compound  symmetry  case  method  remark  specific surface energy [J m-2]
MnGeSb2 (1 1 0) surface  No. 122  -  r²SCAN+rVV10  -  0.72
Sn7CrSr8O24 (1 0 1) surface  No. 2  -  r²SCAN  may be polar  1.39
Y3La5O12 (1 1 0) surface  No. 24  -  r²SCAN  -  0.99
Ti4Mg3PbO12 (1 1 0) surface  No. 204  -  r²SCAN  -  1.17
InLaSeS2 (1 0 1) surface  No. 62  -  r²SCAN+rVV10  -  0.70
Cd2GeSiP4  I-4  (100) surface  r²SCAN  -  0.94
Al2LaAs3 (1 0 0) surface  No. 36  -  r²SCAN  -  0.58
SnZr2K2O7 (0 0 1) surface  No. 62  -  r²SCAN  -  0.68
YRbO2 (10-14) surface  No. 166  -  r²SCAN+rVV10  -  0.74
Al2Ga3Zn3CdCsTe3Se9 (1 -1 0) surface  No. 1  -  r²SCAN+rVV10  -  0.49
Ir4Ni12Ge10BAs5 (0 1 0) surface  No. 1  spin-restricted  r²SCAN  -  1.16
ZnCu2Ir (10-11) surface  No. 160  -  r²SCAN  -  1.65
MoMnO4 (1 1 0) surface  No. 12  -  r²SCAN+U  -  0.38
SrSi4O9 (01-11) surface  No. 150  -  r²SCAN  may be polar  1.40
VMnCo3Si  R3m  (10-11) surface  r²SCAN  -  2.36
RuBa2Ge3 (33-61) surface  No. 189  -  r²SCAN  perhaps lowered by a distortion  0.47